Computed values

compound  symmetry  system  functional  remark  result
ordered Hf<sub>0.5</sub>Zr<sub>0.5</sub>O<sub>2</sub>  Pc  Hf-site Ga neighboring O-site N, polar orthorhombic phase, Hf and Zr in alternate (001) planes, charge +1, spin 1/2, on the O site with 2 Hf and 1 Zr at a mean 2.11 Å, about C1 symmetry, nucleus: O with 1 Hf at 2.11 Å, 2 Zr at 2.11 to 2.23 Å and 1 Ga at 2.15 Å, 2.97 Å from the atom with the most spin  r²SCAN on HSE06 geometries  -  quadrupole coupling eQVzz/h of ¹⁷O -1.68 MHz; net spin on the atom (in its Voronoi cell) 0.005 electrons
monoclinic hafnium dioxide  -  O-site N neighboring Hf-site Zr, charge 0, spin 1/2, on the O site with 3 Hf at a mean 2.08 Å, about C1 symmetry, nucleus: O with 3 Hf at 2.05 to 2.13 Å, 2.79 Å from the atom with the most spin  DD-PBE0 on HSE06 geometries  this charge is never the stable one; the sign means little, as η is near 1  quadrupole coupling eQVzz/h of ¹⁷O -0.57 MHz
α-aluminium oxide  R-3c  Al-site Ca neighboring Al-site Y, charge 0, spin 1/2, about C1 symmetry, nucleus: O with 2 Al at 1.84 to 1.91 Å, 1 Y at 2.10 Å and 1 Ca at 2.23 Å, 2.26 Å from the atom with the most spin  PBEsol on HSE06 geometries  the sign means little, as η is near 1  quadrupole coupling eQVzz/h of ¹⁷O 4.23 MHz
baddeleyite (zirconium oxide)  -  Zr-site Si neighboring a vacancy on the O sublattice, charge +1, spin 1/2, on the O site with 3 Zr at a mean 2.09 Å, about C1 symmetry, nucleus: O with 1 Si at 1.68 Å and 2 Zr at 2.20 to 2.24 Å, 3.78 Å from the atom with the most spin  r²SCAN on HSE06 geometries  this charge is never the stable one  quadrupole coupling eQVzz/h of ¹⁷O -4.07 MHz; net spin on the atom (in its Voronoi cell) 0.017 electrons
rock-salt magnesia  -  Mg-site B neighboring Mg-site Na, charge -1, spin 1/2, about Cs symmetry, nucleus: O with 1 B at 1.52 Å, 4 Mg at 2.08 to 2.44 Å and 1 Na at 2.19 Å, 1.52 Å from the atom with the most spin, mean of 2 alike  r²SCAN on HSE06 geometries  -  quadrupole coupling eQVzz/h of ¹⁷O -4.85 MHz; net spin on the atom (in its Voronoi cell) 0.041 electrons
zircon (ZrSiO<sub>4</sub>)  -  vacancy on the O sublattice neighboring a vacancy on the O sublattice, charge -1, spin 1/2, about C2 symmetry, nucleus: O with 1 Si at 1.61 Å and 2 Zr at 2.21 to 2.24 Å, 2.24 Å from the atom with the most spin, mean of 2 alike  HSE06 hybrid DFT  this charge is never the stable one; the sign means little, as η is near 1  quadrupole coupling eQVzz/h of ¹⁷O 2.82 MHz; field-gradient asymmetry η 0.99
anatase (titania)  -  Ti-site Co, charge 0, spin 1/2, about C2v symmetry, nucleus: O with 1 Co at 1.77 Å and 2 Ti at 2.00 Å, 1.77 Å from the atom with the most spin  r²SCAN on HSE06 geometries  a lower, rearranged state exists  quadrupole coupling eQVzz/h of ¹⁷O -3.69 MHz; net spin on the atom (in its Voronoi cell) 0.179 electrons
HfSiO4  I41/amd  P on Si's site next to Si on Hf's site, charge 0, spin 1/2, about C1 symmetry, nucleus: O with 2 Si at 1.66 to 1.78 Å and 1 Hf at 2.36 Å, 1.78 Å from the atom with the most spin  r²SCAN on HSE06 geometries  -  quadrupole coupling eQVzz/h of ¹⁷O -4.77 MHz; net spin on the atom (in its Voronoi cell) 0.052 electrons
alpha-quartz SiO2  P3221  Os on Si's site, charge +2, spin 1, about C2 symmetry, nucleus: O with 2 Si at 1.59 to 1.64 Å, 3.52 Å from the atom with the most spin, mean of 2 alike  r²SCAN on HSE06 geometries  the ground state is unsure  quadrupole coupling eQVzz/h of ¹⁷O -4.96 MHz; net spin on the atom (in its Voronoi cell) 0.004 electrons
beta-gallia  C2/m  Ga-site Sn neighboring a vacancy on the Ga sublattice, charge 0, spin 1, on the Ga site with 4 O at a mean 1.84 Å and the Ga site with 4 O at a mean 1.84 Å, about C2h symmetry, nucleus: O with 2 Ga at 1.98 Å, with the most spin, mean of 2 alike  r²SCAN on HSE06 geometries  -  quadrupole coupling eQVzz/h of ¹⁷O -14.1 MHz; net spin on the atom (in its Voronoi cell) 0.903 electrons